First-principles data

compound	symmetry	functional	result
rhombohedral LiZr2(AsO4)3	R-3c, No. 167	r2SCAN	distance to the convex hull 16 meV atom⁻¹; cohesive energy per atom 5.34 eV atom⁻¹; ρ 3.71 g/cc
tetragonal Cr2Ni9Ga	P4/mmm, No. 123	r2SCAN	magnetic polarization J 0.31 T; spin polarization ratio at the Fermi level 88 %
tetragonal VNiRh2	P4/mmm, No. 123	r2SCAN	V-3d N(E_F) per eV per V atom 0.64; Ni-3d N(E_F) per eV per Ni atom 0.43; Rh-4d N(E_F) per eV per Rh atom 0.37
orthorhombic TiPt2Zn	Pmmn, No. 59	r2SCAN	Ti-3d N(E_F) per eV per Ti atom 0.71; Pt-5d N(E_F) per eV per Pt atom 0.17; Zn-3d N(E_F) per eV per Zn atom 0.009